Calculated properties

With r²SCAN+rVV10, we obtain for a neutral tungsten vacancy defect (Va_W) (site 1 of 2) in trigonal Mo1 Te8 V1 W2 (space group P3m1) (36-atom host supercell) (remark: doubtful: the moment doesn't fit the electron count, so bands are partly filled on this k-mesh) a M_tot per cell of 3.261 μ_B and a max. atomic spin moment ms of 1.231 μ_B. With r2SCAN meta-GGA, we obtain for a neutral cadmium self-interstitial (Cd_i) in rhombohedral Cd2 Li2 P1 Sb1 (space group R3m) (vs. pure elements, 24 atoms/cell) a defect formation enthalpy ΔHf of 2.17 eV. Calculations on phosphorus on the oxygen site (P_O) (next to 2 Pt and 1 Ti) in tetragonal O4 Pt1 Ti1 (space group I41md) (1/24 substitution) with GGA-PBEsol yield an energy of substitution of 3.42 eV. Calculations on antimony on a lattice site (Sb_Ag) in 2H-Ag (dopant: Sb, 2.08%) with r2SCAN meta-GGA yield a cell length a of 2.908 Å, a unit-cell edge length c of 4.773 Å, a mean dopant-site bond length (CN = 12) of 2.962 Å and a volumetric strain based on volume per atom of 0.804 %. Calculations on a neutral phosphorus vacancy defect (Vac_P) (site 3 of 4) in tetragonal Al6 In1 P7 (space group I-4m2) (vs. pure elements, 28 atoms/cell) with AM05 (remark: doubtful: it includes the strain energy of another functional's geometry) yield a defect formation enthalpy ΔHf of 3.95 eV. With r²SCAN+SOC, we obtain for lead on the bismuth site (Pb_Bi) in tetragonal Bi2 Cu1 Pd9 (space group P4/mmm) (1/4 substitution) an energy of substitution of -0.23 eV. With r2SCAN meta-GGA, we obtain for TiGe3O8 (space group P2/m) a cell length a of 4.466 Å, a b of 2.883 Å and a unit-cell edge length c of 8.940 Å. With r²SCAN+SOC, we obtain for monoclinic In1 N1 Ti3(100) surface (space group C2/m) (film 17.7 angstroms in thickness) a theoretical band-gap energy of 0.00 eV. Calculations on trigonal Hg1 Mg2 S2 Se1 (space group P3m1) with MACE-MPA-0 (machine-learned potential) yield a V/N of 25.8 Å³/atom. With GGA-PBEsol, we obtain for the (110) surface of RhCo4Ga5 (space group P4/mmm) (8.2 Å film) a net magnetic moment μ of 0.01 μ_B/atom. Calculations on trigonal Cr1 Hf2 N6 Zr3 (space group P-3m1) with GGA-PBEsol yield a DOS near EF (about ±0.4 eV) of 0.292 states/eV per atom, a spin polarisation near the Fermi level of -16.22 % and a max. atomic spin moment ms of 1.752 μ_B. With HSE06 hybrid DFT, we obtain for the (001) surface of Sr2AlO4 (space group I4/mmm) (18.7 Å film) a DOS near EF (about ±0.2 eV) of 0.766 states/eV per atom. Calculations on a (010) slab of Al1 Cu1 (≈8-Å-thick layer with the outermost Al substituted by Ti, indices in the ordered crystal's lattice basis) with GGA-PBEsol yield an average distance from each atom to its closest neighbor of 2.516 Å, a thickness between the outermost atoms of 6.193 Å and a nearest-neighbour distance from a substitution site to the rest of the slab of 2.566 Å. With HISS, we obtain for tetragonal Ga6 Y1(101) surface (space group P4/nbm) (film 11.6 angstroms in thickness) (remark: doubtful: it includes the strain energy of another functional's geometry) a γ_surf of 1.00 J m⁻². With r2SCAN meta-GGA, we obtain for orthorhombic Cd3 Se2 Te1 (space group Imm2) a theoretical band-gap energy of 0.91 eV. With r2SCAN meta-GGA, we obtain for gallium on the zinc site (Ga_Zn) in tetragonal Mg1 S2 Zn1 (space group P-4m2) (1/8 substitution) a M_tot per cell of 1 μ_B and a max. atomic spin moment ms of 0.273 μ_B. With HISS, we obtain for the (110) surface of Cu2CdGeSe4 (space group Pmn21) (10.4 Å film) a theoretical lowest direct bandgap of 2.133 eV. Experiment gives bulk Cu2CdGeSe4 (wurtz-stannite, Pmn21) a band gap of 1.2 eV (300 K, direct). Calculations on the (11-20) surface of In5P3As2 (space group R-3m) (5.8 Å film) with r²SCAN+D4 yield a DOS near EF (about ±0.2 eV) of 0.482 states/eV per atom. Calculations on antimony on the cadmium site (Sb_Cd) (site 5 of 5) in triclinic Cd5 S8 Te2 Zn5 (space group P1) (1/10 substitution) with r²SCAN+D3(BJ) yield a M_tot per cell of 1 μ_B and a max. atomic spin moment ms of 0.305 μ_B. Calculations on germanium on the phosphorus site (Ge_P) (site 3 of 8) in monoclinic Al1 Ga1 In2 P4 (space group Pm) (1/16 substitution) with r2SCAN meta-GGA yield a cell length a of 6.952 Å, a b of 4.028 Å, a unit-cell edge length c of 13.42 Å, a mean dopant-site bond length (CN = 4) of 2.519 Å and a volumetric strain based on volume per atom of 0.872 %. With GGA-PBEsol, we obtain for orthorhombic Mo2 Ta3 W1(100) surface (space group Cmmm) (film 9.2 angstroms in thickness) a γ_surf of 2.87 J m⁻². Calculations on a neutral chlorine vacancy defect (Vac_Cl) in tetragonal Ag2 Cl4 Zn1 (space group I-4) (35-atom host supercell) with r2SCAN meta-GGA yield a mean outward NN displacement Δr around the defect of -0.687 Å and a maximum host-atom displacement of 0.819 Å. Calculations on orthorhombic Ba1 Mg1 Si1(010) surface (space group Pnma) (film 7.1 angstroms in thickness) with rMS-RPBEl yield an E_vac − E_CBM of 2.42 eV. With HSE06+D3(BJ), we obtain for As substituting for Se (site 4 of 7) in Hf2Zr3Se7Te3 (space group P1) (1 in 14) a DOS near EF (about ±0.4 eV) of 0.120 states/eV per atom. Calculations on rhombohedral F6 Ga1 In1(11-20) surface (space group R-3) (film 12.9 angstroms in thickness) with r²SCAN+D3(BJ)-ATM yield an ionization energy of 10.09 eV. With PBE0@PBE, we obtain for a 2D sheet of bismoclite (BiOCl) (N = 2 layers) a theoretical band-gap energy of 4.34 eV. Experiment gives bulk BiOCl (P4/nmm) a band gap of 3.3 eV. With r2SCAN meta-GGA, we obtain for a neutral rhodium vacancy defect (Vac_Rh) in tetragonal Fe1 Pt1 Rh2 (space group P4/mmm) (vs. pure elements, 32 atoms/cell) a defect formation enthalpy ΔHf of 1.93 eV. Calculations on a neutral antimony vacancy defect (Vac_Sb) in trigonal Bi2 Ge1 Sb2 Te7 (space group P-3m1) (vs. pure elements, 36 atoms/cell) with TM (remark: doubtful: it includes the strain energy of another functional's geometry) yield a defect formation enthalpy ΔHf of 1.64 eV. With DFT-LDA, we obtain for hexagonal In2 Ir1 Mg4 Pd1(11-20) surface (space group P-6m2) (film 11.5 angstroms in thickness) a DOS near EF (about ±0.2 eV) of 0.563 states/eV per atom. Calculations on neutral magnesium on the zinc site (Mg_Zn) in tetragonal In1 La1 Mg1 Zn2 (space group I-4m2) (25-atom host supercell) with HSE12s yield a DOS near EF (about ±0.4 eV) of 0.472 states/eV per atom. Calculations on a neutral magnesium vacancy defect (Vac_Mg) (site 1 of 3) in hexagonal Mg7 Sb1 (space group P-6m2) (Mg-rich limit, 48-atom supercell) with SevenNet-0 (machine-learned potential) yield a defect formation enthalpy ΔHf of 0.57 eV. With GGA-PBEsol, we obtain for orthorhombic Mo2 Ta3 W3(010) surface (space group Immm) (film 11.3 angstroms in thickness) a WF of 4.79 eV.